Calculated properties

With r2SCAN on HSE06 geometries, we obtain for a nitrogen-for-oxygen substitution paired with a zinc-on-gallium antisite defect (NO–ZnGa) in ZnGaInO4 in P2/m (Ga and Zn ordered in rows, charge +1, spin 1/2, on the O site with 2 Ga and 2 Zn at a mean 1.99 Å, about Cs symmetry, nucleus: N with 1 O at 1.35 Å, 1 Ga at 1.88 Å and 2 Zn at 2.18 to 2.20 Å, part of the defect and with the most spin) (remark: this charge is never the stable one) a ¹⁴N quadrupole coupling constant e²qQ/h of -4.97 MHz and an integrated spin magnetization in the atom's Voronoi volume of 0.524 electrons.
Calculations on a gallium-on-nitrogen antisite defect (GaN) in wurtzite GaN (charge +2, spin 1, about C3v symmetry, nucleus: N with 4 Ga at 1.92 to 1.95 Å, 6.41 Å from the atom with the most spin, mean of 6 alike) with HSE06 hybrid DFT (remark: the sign means little, as η is near 1) yield a ¹⁴N quadrupole coupling constant e²qQ/h of -0.17 MHz and an EFG asymmetry parameter η of 0.92.
Calculations on N on O's site next to a vacancy of Al in alpha-Al2O3 in R-3c (charge -3, spin 1/2, about C1 symmetry, nucleus: N with 3 Al at 1.82 to 1.89 Å, part of the defect and with the most spin) with r2SCAN on HSE06 geometries yield a ¹⁴N quadrupole coupling constant e²qQ/h of 6.14 MHz and an integrated spin magnetization in the atom's Voronoi volume of 0.865 electrons.
Calculations on a silicon-for-hafnium substitution paired with interstitial nitrogen (Si_Hf–N_i) in monoclinic HfO2 (charge 0, spin 1/2, about C1 symmetry, nucleus: N with 1 O at 1.33 Å, 1 Si at 1.87 Å and 2 Hf at 2.32 to 2.77 Å, part of the defect and with the most spin) with r2SCAN on HSE06 geometries (remark: this charge is never the stable one) yield a ¹⁴N quadrupole coupling constant e²qQ/h of -5.25 MHz and an integrated spin magnetization in the atom's Voronoi volume of 0.706 electrons.